{"compound": "strontium magnesium gold germanide SrMgAuGe2", "space_group": "I-4m2", "method": "r²SCAN", "shortest Ge–Ge bond length [Å]": 2.49, "nearest-neighbour bond length d(Au–Ge) [Å]": 2.70, "nearest-neighbour bond length d(Mg–Ge) [Å]": 2.70, "nearest-neighbour bond length d(Sr–Ge) [Å]": 3.34}